{"compound": "Sc3Mn4Ge4", "space_group": "Immm", "method": "DFT (r2SCAN)", "calculated band gap [eV]": 0.00}